Calculated properties

At the r2SCAN ΔSCF on r2SCAN+rVV10 geometries level, a C atom (in C3H6O2; bonded to 2 H and 2 C) of reacted EtCOOH (inserted into a surface Si-Si bond) on Si(100)-(2×1):Cl with Cl–Si–Si–Cl dimers (adsorbate coverage of 0.85 per nm²) (remark: not checked against measurements; other products may be lower) shows a core-level C 1s binding-energy shift (relative to C bonded to 2 H and 2 C in gaseous EtCOOH) of -1.24 eV, an initial-state part of the C 1s shift (relative to C bonded to 2 H and 2 C in gaseous EtCOOH) of 0.56 eV and a final-state (screening) part of the C 1s shift (relative to C bonded to 2 H and 2 C in gaseous EtCOOH) of -1.80 eV.
According to HSE06 ΔSCF on r2SCAN+rVV10 geometries, a C atom (bonded to 3 H and N; C-N 1.45 Å; one of 3 alike) of intact adsorbed Hf(NEtMe)4 on dried amorphous SiO<sub>2</sub> substrate with exposed, strained silicon sites and 1.4 × 10¹⁴ free OH groups per cm² (adsorbate coverage of 0.69 per nm²) (remark: not checked against measurements; one small patch, and a learned potential made the glass; the surface is metastable, as it has a lower form; at best metastable, as a reacted form is lower) has a C 1s core-electron binding energy (CEBE) relative to that of C with 3 H and one N as bonded neighbors in the free TEMAH molecule of 0.34 eV.
According to r2SCAN ΔSCF, Si on C's site next to interstitial O in 4H-SiC (space group P63mc) (4H polytype, charge +2, on the C site with 4 Si at 1.88 to 1.90 Å, atom: C with 5 Si at 1.94 to 2.21 Å, 2.0 Å from the defect) (remark: such values missed their lab check) has a C 1s BE shift referenced to the same crystallographic site in the pristine host of 2.14 eV, a C 1s core-level shift with respect to the site-averaged pristine bulk value of 2.12 eV, a C 1s BE shift due to initial-state effects, relative to the same lattice site in the pristine bulk of 2.42 eV and a final-state contribution to the C 1s core-level shift relative to the same site in the perfect crystal of -0.28 eV.
At the PBEsol ΔSCF on r2SCAN+rVV10 geometries level, a C atom (bonded to 3 H and C; 4.5 Å above the adsorbate-free surface's top heavy atom) of intact adsorbed acetylacetone (enol) on Ru(0001)-p(2×2)-O (θ = 1/4, hcp sites) (adsorbate coverage of 0.99 per nm²) (remark: not checked against measurements; the hole is probably overscreened in this small cell; a charge-transfer final state, so the main line may lie higher) shows a core-level C 1s binding-energy shift (relative to C bonded to 3 H and C in gaseous Hacac, 1.49 Å from its heavy neighbour, after adding the adsorbate-free surface's work function) of -0.01 eV.
According to HSE06 ΔSCF, a C atom (bonded to 3 Si at 1.82 to 1.85 Å and 1 Al at 2.33 Å; 0.0 Å from the defect's centre; 0.9 Å into the 4H-SiC from the interface at the C face (000-1) of 4H-SiC) at a C dangling bond (backed by three Si) (charge -1; 0.9 Å into the 4H-SiC from the interface at the C face (000-1) of 4H-SiC) in a stack of Al<sub>2</sub>O<sub>3</sub>/4H-SiC(0001) interface (remark: atoms' shifts narrowly missed their lab check; one small model of the interface) has a XPS binding-energy shift of C 1s from the same atom's defect-free value of -1.42 eV.
At the r2SCAN ΔSCF on r2SCAN+rVV10 geometries level, a C atom (in CH3AlCl; bonded to 3 H and Al) of reacted AlMe2Cl (split into CH3AlCl (on Ge) and CH3 (on Ge)) on bare Ge(100), with buckled dimers (p(2×2)) (coverage 0.78 per nm²) (remark: not checked against measurements; other products may be lower) shows a C 1s CLS (reference: C bonded to 3 H and Al in AlMe2Cl gas) of -2.15 eV, an initial-state part of the C 1s shift (relative to C bonded to 3 H and Al in gaseous AlMe2Cl) of -0.17 eV and a final-state (screening) part of the C 1s shift (relative to C bonded to 3 H and Al in gaseous AlMe2Cl) of -1.98 eV.
At the r2SCAN ΔSCF on r2SCAN+rVV10 geometries level, a C atom (bonded to 2 H, C and Ga; one of 3 alike) of intact adsorbed GaEt3 on amorphous Al<sub>2</sub>O<sub>3</sub> with a surface OH density of 7.2 nm⁻² (adsorbate coverage of 0.90 per nm²) (remark: not checked against measurements; one small patch, and a learned potential made the glass; the surface is metastable, as it has a lower form) shows a core-level C 1s binding-energy shift (relative to C bonded to 2 H, C and Ga in gaseous GaEt3) of -1.15 eV, an initial-state part of the C 1s shift (relative to C bonded to 2 H, C and Ga in gaseous GaEt3) of -0.38 eV and a final-state (screening) part of the C 1s shift (relative to C bonded to 2 H, C and Ga in gaseous GaEt3) of -0.77 eV.
At the HSE06 ΔSCF on r2SCAN+rVV10 geometries level, a C atom (in C6H19HfN4; bonded to 3 H and C; one of 2 alike) of the adsorbed product of the step N-Hf(NEtMe)3* + N2H4 → N-Hf(NEtMe)2(NHNH2)* + HNEtMe (earlier: Hf(NEtMe)4 binds at N-H and loses NEtMe as HNEtMe) on β-Si<sub>3</sub>N<sub>4</sub>(0001) (6.0 NH<sub>2</sub>/nm², 6.0 NH/nm²) (adsorbate coverage of 0.67 per nm²) (remark: not checked against measurements; the product may have lower forms) shows a BE(C 1s) − BE(C 1s of C bonded to 3 H and one C in Hf(NEtMe)4 gas) of -1.50 eV.
At the r2SCAN ΔSCF on r2SCAN+rVV10 geometries level, a C atom (bonded to 3 H and O; one of 4 alike) of intact adsorbed Hf(OMe)4 on clean (100)-oriented TiN surface (adsorbate coverage of 0.86 per nm²) (remark: not checked against measurements) shows a core-level C 1s binding-energy shift (relative to C bonded to 3 H and O in gaseous Hf(OMe)4, after adding the adsorbate-free surface's work function) of -1.93 eV, an initial-state part of the C 1s shift (relative to C bonded to 3 H and O in gaseous Hf(OMe)4, after adding the adsorbate-free surface's work function) of 0.31 eV and a final-state (screening) part of the C 1s shift (relative to C bonded to 3 H and O in gaseous Hf(OMe)4, after adding the adsorbate-free surface's work function) of -2.24 eV.
At the r2SCAN ΔSCF on r2SCAN+rVV10 geometries level, a C atom (bonded to O and Mo, and to 2 Ta of the surface; one of 2 alike) of intact adsorbed Mo(CO)6 on clean cubic TaN(100) in a distorted geometry (adsorbate coverage of 0.65 per nm²) (remark: not checked against measurements; the thin slab distorts; the surface is metastable, as it has a lower form; the slab is probably too thin, so it may be 0.4 eV off) shows a C 1s core-level shift (work function of the adsorbate-free surface added) with respect to C bound to O and Mo in gaseous molybdenum hexacarbonyl of -5.77 eV, an initial-state part of the C 1s shift (relative to C bonded to O and Mo in gaseous hexacarbonylmolybdenum, after adding the adsorbate-free surface's work function) of -2.01 eV and a final-state (screening) part of the C 1s shift (relative to C bonded to O and Mo in gaseous hexacarbonylmolybdenum, after adding the adsorbate-free surface's work function) of -3.76 eV.
According to PBEsol ΔSCF on r2SCAN+rVV10 geometries, a C atom (in CH3AlCl; bonded to 3 H and Al) of reacted AlMe2Cl (split into CH3AlCl (on Mo and O) and CH3 (on Mo)) on Mo(110), with half a layer of O in threefold hollows (2×1) (coverage 0.89 per nm²) (remark: not checked against measurements; other products may be lower; the hole is probably overscreened in this small cell) has a vacuum-referenced C 1s BE shift (adsorbate-free substrate's work function added) from the vapor-phase Me2AlCl value for C with bonds to 3 H and Al of -0.73 eV.
According to RPBE ΔSCF on r2SCAN+rVV10 geometries, a C atom (bonded to 2 O, and to 2 W of the surface) of intact adsorbed CO2 on bare W(110) surface (adsorbate coverage of 0.88 per nm²) (remark: not checked against measurements; at best metastable, as a reacted form is lower) has a C 1s BE shift from C with 2 bonded O neighbors in CO<sub>2</sub> vapor (WF of the adsorbate-free surface added) of -6.73 eV.
According to HSE06 ΔSCF on r2SCAN+rVV10 geometries, a C atom (in C3H9Si; bonded to 3 H and Si; one of 3 alike) of the adsorbed product of the step O-H* + SiMe3(NMe2) → O-SiMe3* + HNMe2 on hydroxylated monoclinic HfO<sub>2</sub>(-111) surface (2.3 terminal OH/nm², 2.3 bridging OH/nm²) (adsorbate coverage of 0.76 per nm²) (remark: not checked against measurements; the product may have lower forms) has a C 1s core-level shift relative to C bonded to 3 H and one Si in gas-phase SiMe3(NMe2) of -0.38 eV.
At the PBEsol ΔSCF on r2SCAN+rVV10 geometries level, a C atom (bonded to F, and to 3 Ir of the surface) of intact adsorbed CF on bare Ir(111) (coverage 0.98 per nm²) (remark: not checked against measurements) shows a C 1s BE shift from C with 4 bonded H neighbors in CH<sub>4</sub> vapor (WF of the adsorbate-free surface added) of 0.67 eV.
According to RPBE ΔSCF on r2SCAN+rVV10 geometries, a C atom (bonded to 2 O, and to Co of the surface) of intact adsorbed CO2 on bare CoSi2(111), ending in a Si-Co-Si trilayer (coverage 0.91 per nm²) (remark: not checked against measurements) has a C 1s BE shift from C with 2 bonded O neighbors in CO<sub>2</sub> vapor (WF of the adsorbate-free surface added) of -5.61 eV.
According to HSE06 ΔSCF on r2SCAN+rVV10 geometries, a C atom (in C5H9O2; bonded to 2 C and O) of reacted acetylacetone (enol) (turned into C5H9O2 (with H from the slab, on Si)) on Si<sub>0.5</sub>Ge<sub>0.5</sub>(100)(2×1) surface with one hydrogen atom bonded to each end of every dimer (adsorbate coverage of 0.82 per nm²) (remark: not checked against measurements; one random arrangement of the alloy; other products may be lower) has a C 1s core-electron binding energy shift (ΔCEBE) relative to C attached to O and 2 C in gas-phase 2,4-pentanedione, with bond lengths to heavy atoms of 1.25, 1.43 and 1.50 Å of -2.36 eV.
At the r2SCAN ΔSCF on r2SCAN+rVV10 geometries level, a C atom (in C5HF6O2; bonded to 3 F and C; one of 2 alike) of reacted hexafluoroacetylacetone (enol) (split into C5HF6O2 (on Ga) and H (on O)) on amorphous InGaZnO<sub>4</sub> with a surface OH density of 6.9 nm⁻² (adsorbate coverage of 0.86 per nm²) (remark: not checked against measurements; one small patch, and a learned potential made the glass; the surface is metastable, as it has a lower form; other products may be lower; less sure, as electrons probably drifted into a level that the hole pulls down) shows a C 1s core-electron binding energy shift (ΔCEBE) relative to isolated Hhfac (C attached to 3 F and C, bonds to non-H atoms of 1.32, 1.34, 1.35 and 1.54 Å) of -1.20 eV and a final-state (screening) part of the C 1s shift (relative to C bonded to 3 F and C in gaseous Hhfac, 1.32, 1.34, 1.35 and 1.54 Å from its heavy neighbours) of -0.93 eV.
At the r2SCAN ΔSCF on r2SCAN+rVV10 geometries level, a C atom (in C6H6N; bonded to H and 2 C, and to Zr of the surface) of the adsorbed product of the step OH* + aniline → NHPh* + H2O on hydroxylated m-ZrO<sub>2</sub>(-111) at a bridging OH coverage of 4.5 nm⁻² (adsorbate coverage of 0.75 per nm²) (remark: not checked against measurements; the product may have lower forms) shows a core-level C 1s binding-energy shift (relative to C bonded to H and 2 C in gaseous aniline, 1.39 and 1.40 Å from its heavy neighbours) of -1.40 eV, an initial-state part of the C 1s shift (relative to C bonded to H and 2 C in gaseous aniline, 1.39 and 1.40 Å from its heavy neighbours) of -0.05 eV and a final-state (screening) part of the C 1s shift (relative to C bonded to H and 2 C in gaseous aniline, 1.39 and 1.40 Å from its heavy neighbours) of -1.35 eV.
According to PBEsol ΔSCF on r2SCAN+rVV10 geometries, a C atom (in CH3; bonded to 3 H, and to 3 Rh of the surface) of reacted GaMe3 (split into CH3Ga (on Rh) and 2 × CH3 (on Rh)) on bare Rh(111) (coverage 1.01 per nm²) (remark: not checked against measurements; other products may be lower) has a chemical shift ΔE<sub>b</sub> of the C 1s core level, vacuum-referenced by adding the adsorbate-free surface's work function, relative to C bound to 3 H and Ga in an isolated Ga(CH3)3 molecule of -0.19 eV.
According to PBEsol ΔSCF on r2SCAN+rVV10 geometries, a C atom (in C9H24HfN3; bonded to 2 H, N and C; one of 3 alike) of the adsorbed product of the step N-H* + Hf(NEtMe)4 → N-Hf(NEtMe)3* + HNEtMe on AlN(10-10) with 1 ML of NH<sub>2</sub> on Al and 1 ML of H on N (1 ML = one per top-layer atom of that element) (adsorbate coverage of 1.08 per nm²) (remark: not checked against measurements; the product may have lower forms) has a C 1s binding energy shift relative to C bonded to 2 H, N and C in gas-phase Hf(NEtMe)4 of -1.63 eV.
At the PBEsol ΔSCF on r2SCAN+rVV10 geometries level, a C atom (bonded to 2 H, and to 3 Cu of the surface) of intact adsorbed CH2 on bare Cu(111) surface (adsorbate coverage of 1.14 per nm²) (remark: not checked against measurements) shows a C 1s BE shift from C with 4 bonded H neighbors in CH<sub>4</sub> vapor (WF of the adsorbate-free surface added) of -3.06 eV.
According to PBEsol ΔSCF on r2SCAN+rVV10 geometries, a C atom (bonded to 2 H, C and S) of intact adsorbed EtSH on clean (110)-oriented InP surface (adsorbate coverage of 0.68 per nm²) (remark: not checked against measurements) has a core-level C 1s binding-energy shift (relative to C bonded to 2 H, C and S in gaseous EtSH) of -0.88 eV.
At the r2SCAN ΔSCF on r2SCAN+rVV10 geometries level, a C atom (in C2H5S; bonded to 2 H, C and S) of the adsorbed product of the step EtSH → SEt* + H* (EtSH dissociates at a bond to H) on bare Co(0001) (coverage 1.19 per nm²) (remark: not checked against measurements; the product may have lower forms) shows a core-level C 1s binding-energy shift (relative to C bonded to 2 H, C and S in gaseous EtSH, after adding the adsorbate-free surface's work function) of -1.60 eV, an initial-state part of the C 1s shift (relative to C bonded to 2 H, C and S in gaseous EtSH, after adding the adsorbate-free surface's work function) of 1.31 eV and a final-state (screening) part of the C 1s shift (relative to C bonded to 2 H, C and S in gaseous EtSH, after adding the adsorbate-free surface's work function) of -2.91 eV.
According to r2SCAN ΔSCF on r2SCAN+rVV10 geometries, a C atom (bonded to H and 2 C; one of 3 alike) of intact adsorbed pyridine on bare Al(111) surface (adsorbate coverage of 0.91 per nm²) (remark: not checked against measurements; a charge-transfer final state, so the main line may lie higher) has a core-level C 1s binding-energy shift (relative to C bonded to H and 2 C in gaseous pyridine, 1.39 and 1.39 Å from its heavy neighbours, after adding the adsorbate-free surface's work function) of -1.53 eV and a final-state (screening) part of the C 1s shift (relative to C bonded to H and 2 C in gaseous pyridine, 1.39 and 1.39 Å from its heavy neighbours, after adding the adsorbate-free surface's work function) of -3.00 eV.